Calculated properties

crystal; system; method; remark; result
a-InGaZnO₄; "O atom (bonded to 3 In and 1 Zn; 3.48 Å from the defect) at interstitial H (charge -1; as a hydroxyl; nearest metals Zn at 2.3 Å, Ga at 2.3 Å, In at 2.6 Å, Ga at 2.7 Å and Ga at 3.2 Å)"; DFT (r2SCAN); "such values missed their lab check; a learned potential made the glass; it may ionize in a larger cell; metals trap two of the electrons, and in HSE06 such forms are almost never as stable as charge +1; includes a lasting rearrangement of the glass; the sign means little, as η is near 1"; "C_Q (e²qQ/h) of ¹⁷O -2.66 MHz; EFG tensor asymmetry 0.95"
non-crystalline In–Ga–Zn oxide with [In]:[Ga]:[Zn] = 1:3:6; "O atom (bonded to 1 In and 3 Zn; 3.40 Å from the defect) at an O vacancy (charge +2; the missing O was bonded to 2 In, 1 Ga and 1 Zn; nearest metals In at 2.0 Å, Zn at 2.2 Å, Ga at 2.3 Å, In at 2.7 Å and Zn at 3.3 Å)"; DFT (r2SCAN); "such values missed their lab check; a learned potential made the glass; includes a lasting rearrangement of the glass"; "C_Q (e²qQ/h) of ¹⁷O -2.10 MHz; EFG tensor asymmetry 0.49"
amorphous In-Ga-Zn oxide (In:Ga:Zn = 3:1:1); "O atom (bonded to 3 In; 3.03 Å from the defect) at an O vacancy holding two H (charge +2; as one H on metal and a hydroxyl; the missing O was bonded to 3 In; nearest metals In at 1.8 Å, In at 2.5 Å, In at 2.7 Å, Zn at 3.3 Å and In at 3.5 Å)"; HSE06 on r2SCAN geometries; "such values missed their lab check; a learned potential made the glass"; C_Q (e²qQ/h) of ¹⁷O 5.29 MHz
a-Ga₂O₃; "O atom (bonded to 3 Ga; 3.32 Å from the defect) at an O vacancy holding one H (charge -1; as H on metal; the missing O was bonded to 3 Ga; nearest metals Ga at 1.5 Å, Ga at 1.7 Å, Ga at 2.2 Å, Ga at 2.9 Å and Ga at 3.4 Å)"; LAK on r2SCAN geometries; "such values missed their lab check; a learned potential made the glass; metals trap two of the electrons, and in HSE06 such forms are almost never as stable as charge +1; includes a lasting rearrangement of the glass"; C_Q (e²qQ/h) of ¹⁷O 5.40 MHz
amorphous In-Ga-Zn oxide (In:Ga:Zn = 4:1:1); "O atom (bonded to 3 In and 1 Ga; 3.68 Å from the defect) at an O vacancy holding two H (charge 0; as two H on metals; the missing O was bonded to 2 In, 1 Ga and 1 Zn; nearest metals Ga at 2.0 Å, In at 2.4 Å, Zn at 2.4 Å, In at 2.5 Å and In at 3.2 Å)"; DFT (r2SCAN); "such values missed their lab check; a learned potential made the glass"; "C_Q (e²qQ/h) of ¹⁷O 3.99 MHz; EFG tensor asymmetry 0.39"
amorphous In-Ga oxide (In:Ga = 3:1); "O atom (bonded to 4 In; 3.64 Å from the defect) at an O vacancy holding two H (charge +2; as one H on metal and a hydroxyl; the missing O was bonded to 1 In and 2 Ga; nearest metals Ga at 1.7 Å, Ga at 2.2 Å, In at 2.4 Å, In at 3.2 Å and Ga at 3.4 Å)"; DFT (r2SCAN); "such values missed their lab check; a learned potential made the glass; includes a lasting rearrangement of the glass"; "C_Q (e²qQ/h) of ¹⁷O 3.16 MHz; EFG tensor asymmetry 0.35"
non-crystalline In–Ga–Zn oxide with [In]:[Ga]:[Zn] = 4:2:3; "O atom (bonded to 1 In, 1 Ga and 2 Zn; 3.12 Å from the defect) at interstitial H (charge +1; as a hydroxyl; nearest metals Zn at 2.3 Å, In at 2.4 Å, Ga at 2.5 Å, Zn at 2.7 Å and In at 3.0 Å)"; HSE06 on r2SCAN geometries; "such values missed their lab check; a learned potential made the glass; includes a lasting rearrangement of the glass"; C_Q (e²qQ/h) of ¹⁷O 2.71 MHz
amorphous In-Zn oxide (In:Zn = 1:3); "O atom (bonded to 4 Zn; 2.41 Å from the defect) at interstitial H (charge -1; as H on metal; nearest metals Zn at 1.7 Å, In at 1.9 Å, Zn at 2.6 Å, Zn at 2.8 Å and Zn at 3.2 Å)"; LAK on r2SCAN geometries; "such values missed their lab check; a learned potential made the glass; usually not the lowest form at this charge"; C_Q (e²qQ/h) of ¹⁷O -1.24 MHz
a-InZnO (In:Zn = 2:1); "O atom (bonded to 3 In; 3.10 Å from the defect) at an O vacancy holding one H (charge -1; as H on metal; the missing O was bonded to 3 In and 1 Zn; nearest metals In at 1.8 Å, In at 2.0 Å, Zn at 2.1 Å, In at 3.2 Å and In at 3.4 Å)"; DFT (r2SCAN); "such values missed their lab check; a learned potential made the glass; it may ionize in a larger cell; metals trap two of the electrons, and in HSE06 such forms are almost never as stable as charge +1; includes a lasting rearrangement of the glass"; "C_Q (e²qQ/h) of ¹⁷O 5.35 MHz; EFG tensor asymmetry 0.21"
non-crystalline In–Ga–Zn oxide with [In]:[Ga]:[Zn] = 2:1:3; "O atom (bonded to 1 In and 3 Zn; 3.05 Å from the defect) at an O vacancy holding two H (charge 0; as two H on metals; the missing O was bonded to 1 In and 2 Zn; nearest metals Zn at 2.2 Å, In at 2.2 Å, Zn at 2.4 Å, In at 2.9 Å and Zn at 3.2 Å)"; DFT (r2SCAN); "such values missed their lab check; a learned potential made the glass; the sign means little, as η is near 1"; "C_Q (e²qQ/h) of ¹⁷O -1.60 MHz; EFG tensor asymmetry 0.99"
non-crystalline In–Ga–Zn oxide with [In]:[Ga]:[Zn] = 2:1:1; "O atom (bonded to 3 In and 1 Zn; 3.50 Å from the defect) at interstitial H (charge -1; as H on metal; nearest metals Zn at 1.6 Å, Ga at 1.8 Å, In at 3.0 Å, In at 3.2 Å and Zn at 3.3 Å)"; LAK on r2SCAN geometries; "such values missed their lab check; a learned potential made the glass; usually not the lowest form at this charge; the sign means little, as η is near 1"; C_Q (e²qQ/h) of ¹⁷O 1.65 MHz
amorphous In-Ga-Zn oxide (In:Ga:Zn = 1:4:1); O atom (bonded to 3 Ga at 1.83 to 2.01 Å), defect-free, quenched sample 2; DFT (r2SCAN); "such values missed their lab check; a learned potential made the glass"; "C_Q (e²qQ/h) of ¹⁷O 4.70 MHz; EFG tensor asymmetry 0.57"
non-crystalline In–Ga–Zn oxide with [In]:[Ga]:[Zn] = 1:1:2; "O atom (of a hydroxyl; neighbours Zn at 1.97 Å (which has 4 O), In at 2.13 Å (6 O); H at 0.986 Å; 0.99 Å from the defect) at interstitial H (charge +1; as a hydroxyl; nearest metals Zn at 2.6 Å, In at 2.6 Å, In at 2.8 Å, Zn at 2.8 Å and Ga at 3.0 Å)"; DFT (r2SCAN); "such values missed their lab check; a learned potential made the glass"; "C_Q (e²qQ/h) of ¹⁷O 6.58 MHz; EFG tensor asymmetry 0.58"
non-crystalline In–Ga–Zn oxide with [In]:[Ga]:[Zn] = 2:1:2; O atom (bonded to 1 In, 2 Ga and 1 Zn at 1.89 to 2.48 Å), defect-free, melt-quenched sample 4; HSE06 on r2SCAN geometries; "such values missed their lab check; a learned potential made the glass; the sign means little, as η is near 1"; C_Q (e²qQ/h) of ¹⁷O -1.65 MHz